La6S2SeTe3 (#12) / PET-MAD-S 1.6 (machine-learned potential) / frequency of the lowest Γ-point optical mode (negative values denote imaginary frequencies): 60.39 cm⁻¹
N2VY (#194) / PBEsol / frequency of the lowest Γ-point optical mode (negative values denote imaginary frequencies): 106.4 cm⁻¹
Ge3Pt2W (#26) / PBEsol / frequency of the lowest Γ-point optical mode (negative values denote imaginary frequencies): 67.24 cm⁻¹
CsSrBi (P4/nmm) / MACE-MPA-0+D3(BJ) (machine-learned potential) / frequency of the lowest Γ-point optical mode (negative values denote imaginary frequencies): 38.96 cm⁻¹
Y4HfRh5 (P4/mmm) / MACE-MPA-0 (machine-learned potential) / frequency of the lowest Γ-point optical mode (negative values denote imaginary frequencies): 37.02 cm⁻¹
Al3Ca3PtSn2 (#189) / PET-MAD-S 1.6 (machine-learned potential) / frequency of the lowest Γ-point optical mode (negative values denote imaginary frequencies): 79.67 cm⁻¹
CoCu5Ni2 (#160) / EAM (force field) / frequency of the lowest Γ-point optical mode (negative values denote imaginary frequencies): 46.84 cm⁻¹
Ba4CuZn (#123) / PBEsol / frequency of the lowest Γ-point optical mode (negative values denote imaginary frequencies): 24.45 cm⁻¹
CGe3Si2 (#156) / PET-OMAD-S (machine-learned potential) / frequency of the lowest Γ-point optical mode (negative values denote imaginary frequencies): 74.62 cm⁻¹
BaGaZn (#62) / PET-MAD-S 1.6 (machine-learned potential) / frequency of the lowest Γ-point optical mode (negative values denote imaginary frequencies): 50.65 cm⁻¹
CoCu2Ru (#123) / r²SCAN (remark: doubtful) / frequency of the lowest Γ-point optical mode (negative values denote imaginary frequencies): 112.5 cm⁻¹
InIrY2 (#123) / SevenNet-0 (machine-learned potential) (remark: doubtful: it relaxed to a cell whose proportions differ from the given one's by over 8%) / frequency of the lowest Γ-point optical mode (negative values denote imaginary frequencies): 57.43 cm⁻¹
CaPtCuGa2 (I-4m2) / PET-OMAD-S (machine-learned potential) / frequency of the lowest Γ-point optical mode (negative values denote imaginary frequencies): 56.96 cm⁻¹
Sc4RhNi2 (R-3m) / PBEsol / frequency of the lowest Γ-point optical mode (negative values denote imaginary frequencies): 122.2 cm⁻¹
CuLa3 (#123) / PBEsol / frequency of the lowest Γ-point optical mode (negative values denote imaginary frequencies): 49.34 cm⁻¹
ClH2La (#166) / PET-OMat-S+D3(BJ) (machine-learned potential) / frequency of the lowest Γ-point optical mode (negative values denote imaginary frequencies): 50.26 cm⁻¹
Fe3Co (P4/nmm) / SevenNet-l3i5 (machine-learned potential) / frequency of the lowest Γ-point optical mode (negative values denote imaginary frequencies): 100.2 cm⁻¹
LaYAgAl (P4mm) / PBEsol / frequency of the lowest Γ-point optical mode (negative values denote imaginary frequencies): 77.38 cm⁻¹
Cr2Fe5 (#139) / PBEsol / frequency of the lowest Γ-point optical mode (negative values denote imaginary frequencies): -70.52 cm⁻¹
CdHg4Te5 (#44) / Stillinger-Weber (force field) / frequency of the lowest Γ-point optical mode (negative values denote imaginary frequencies): 33.14 cm⁻¹
AsBa2GePt6 (#166) / PET-MAD-S 1.6 (machine-learned potential) / frequency of the lowest Γ-point optical mode (negative values denote imaginary frequencies): 44.72 cm⁻¹
Ag2GeMgS4 (#82) / PET-OMat-S (machine-learned potential) / frequency of the lowest Γ-point optical mode (negative values denote imaginary frequencies): 32.01 cm⁻¹
Co2Ni (#139) / MEAM (force field) / frequency of the lowest Γ-point optical mode (negative values denote imaginary frequencies): 194.2 cm⁻¹
AuGaS2 (#9) / PET-MAD-S 1.6+D3(BJ) (machine-learned potential) / frequency of the lowest Γ-point optical mode (negative values denote imaginary frequencies): 59.53 cm⁻¹